DFT results

AlZrCN [R3m] by r2SCAN => a-axis length 3.182 Å, cell parameter along the c axis 15.03 Å, mass per unit volume 5.451 g/cc, average distance from each atom to its closest neighbor 2.190 Å
InAl3N3As [R3m], -0.75% biaxial strain in the (0001) plane by PBEsol => atomic volume 14.0 Å³ per atom
AuIn4AlTe8 [No. 111] by optB88-vdW => atomic volume 35.7 Å³ per atom
CdGe4Te5 [I4/mmm] by PET-OMat-S (machine-learned potential) => lowest zone-centre optic mode frequency (negative when imaginary) -91.01 1/cm
fluorite-type SrCl2 [Fm-3m], -2.4% uniaxial strain along [110], other dimensions held by LDA => theoretical band gap E_g 4.95 eV [experimental value: unstrained SrCl2 (Fm-3m): band gap = 7.5 eV]
MgYPd2 [No. 225] by SCAN+rVV10 => formation energy from the elements -0.86 eV/atom
SrTaO3 [No. 74] by r2SCAN => atomic volume 13.1 Å³ per atom
Sr2SbBr [R-3m] by PBEsol => theoretical lowest direct band-gap energy E_dir 0.931 eV
InBiTa2O8 [No. 2], +1.6% (001) biaxial strain by r2SCAN => atomic volume 13.0 Å³ per atom
TiTaCr4 [No. 216] by HSE06 => Poisson's ratio (Voigt–Reuss–Hill average) 0.348, longitudinal sound velocity v_l (polycrystalline) 6.354 km/s, polycrystalline transverse sound velocity 3.064 km/s, Debye temperature (elastic) 434.0 K
enargite-type Cu3PS4, -1.6% (001) biaxial strain by PBEsol (remark: without LO-TO splitting) => ω_max(Γ) 505 1/cm [experimental value: unstrained Cu3PS4 (Pmn21): highest zone-centre phonon = 539 cm⁻¹ (298 K, A' mode, IR and Raman)]
AcKSe2 [R-3m], -3% biaxial strain in the (0001) plane, other dimensions held by PBEsol => lowest zone-centre optic mode frequency (negative when imaginary) 95.35 1/cm, one-third of the trace of the high-frequency dielectric tensor 5.282, long-wavelength index of refraction (isotropic average) 2.298, linear birefringence (e-ray index minus o-ray index) -0.279